crystal & system & theory & remark & result \\
\hline
(010) surface of fluorinated β-Ga$_2$O$_3$, 11.6 F atoms/nm² & ligand transfer F* + AlCl3 → Cl* + AlFCl2, which hands Cl to a top Ga atom (originally bonded to 3 F and 2 O), cell area 1.37 nm² & HSE06-D3(BJ)//r²SCAN+rVV10 & r2SCAN+rVV10 missed its lab check on barriers; a higher saddle may lie on the way; a more strongly bound state lies off this path; the surface is metastable, as it has a lower form & effective activation energy E$_a$,eff (largest uphill climb from any state to a later one, desorption included) 1.90 eV \\
α-cristobalite SiO$_2$(101) with a single-silanol surface concentration of 4.9 × 10¹⁴ cm⁻² & reaction O-In(NMe2)2* + NH3 → O-In(NH2)(NMe2)* + HNMe2 (co-reactant's ligand exchange; following O-H* + In(NMe2)3 → O-In(NMe2)2* + HNMe2; the grafted In is bonded to one O and one OH of the surface), simulation cell of area 1.63 nm² & HSE06-D3(BJ)//r²SCAN+rVV10 with a CCSD(T) cluster correction & r2SCAN+rVV10 missed its lab check on barriers; a barrierless path may exist; a higher saddle may lie on the way; a lower path may exist; the path ends above the lowest product, and the step's own rise may be far lower; the saddle covers only a later part of the step; the starting surface has a lower form & maximum rise in energy from any state to a later one on the full reaction and desorption profile 1.59 eV \\